B substituting for Si in plane 3 (site 3, 4 Si neighbors) at the a-Zr<sub>0.50</sub>Si<sub>0.50</sub>/Si interface, sample 1 by a tunnelling model on r2SCAN (VASP, relaxed) -> log10 of the contact resistivity in Ω cm² -9.32
the insertion of Si(SH)(NH2) into H3Ge-NHSiH3 by OrbMol (a learned potential, on PBE0 structures) -> binding energy of the complex 21.79 kJ/mol, insertion barrier 26.02 kJ/mol, reaction energy -183.63 kJ/mol
chemisorbed oxygen on Zr(0001) dosed at 400 K with 30 L of O<sub>2</sub> by kinetic Monte Carlo on the mean of r2SCAN and BEEF-vdW (remark: a bulk oxide is more stable) -> oxygen coverage 0.83 ML
Σ3(111) grain boundary in Cu with C at interstitial site 1 by r2SCAN (our DFT code, relaxing) -> segregation energy per defect 0.74 eV, boundary energy 2.16 J/m², excess volume 0.930 Å, specific resistance 0.8524 fΩ m²
O<sub>2</sub> on a Pt monolayer on Ru(0001) with 1/4 ML of preadsorbed O by r2SCAN (our DFT code) -> O2 dissociation barrier 0.85 eV, O2 dissociative adsorption energy 0.20 eV, work function before O2 arrives 6.00 eV
oxygen on Pd(111) at -1.3% strain by BEEF-vdW (Quantum ESPRESSO, free layers: 2, k points: 12, layers: 4) -> O adsorption energy at 1/4 ML -1.12 eV, O adsorption energy from 1/4 to 1/2 ML -0.347 eV, O adsorption energy from 1/2 to 1 ML 0.902 eV, upright O vibration at 1/4 ML 446 cm⁻¹
O migration along Si²⁺–BH–Si⁴⁺ (BH replacing O) at a thick Si(001)/SiO<sub>2</sub> interface (model F, across 25, ∠Si–O–Si = 159°) by PET-MAD (a learned potential) -> energy change in the hop -0.369 eV, migration barrier 2.41 eV
antimony replacing silicon at site 4 (surrounded by 1 Pt and 3 Si) in atomic plane 1 of sample 1 of an amorphous Pt<sub>0.50</sub>Si<sub>0.50</sub> contact on silicon by r2SCAN (VASP, relaxed) -> segregation energy from the bulk -0.975 eV, shift of the electron barrier -0.287 eV, volume added by the dopant 9.60 Å³